Simulation summary

[PET-OMat-S+D3(BJ) (machine-learned potential)] CdHg3Zn4Te8 (P3m1): lowest optical phonon at the zone centre (negative if imaginary) = 13.33 cm⁻¹
[HSE06 hybrid DFT] SrSc2HfO6 (R3) (remark: without LO-TO splitting): top optical phonon = 685 cm-1
[SOGGA] MnCr3Ta2 (R-3m): volume = 13.2 Å³/atom
[r2SCAN meta-GGA] HfO2 (Pca21), at 2.5 GPa: calculated band gap = 4.97 eV; vs experiment: HfO2 (monoclinic, P21/c) at ambient pressure: band gap = 5.8 eV
[DFT (PBEsol)] MgMo2Rh3 (P4/mmm): energy of formation = -0.26 eV/atom
[DFT-LDA] BiIn2SbSe4Te2 (Cm) (remark: doubtful: it includes the strain energy of another functional's geometry): energy of mixing from InSbSe2Te and InBiSe2Te in the P3m1 structure = 0.852 meV/atom
[r2SCAN meta-GGA] ordered In0.2Al0.8N (R-3m), under an applied pressure of 4 GPa: change in volume = -1.515 %
[GW (G0W0 from HSE06)] 4H-germanium (P6_3/mmc), uniaxial strain ∥ [11-20]: -2.4%: calculated smallest direct gap = 0.806 eV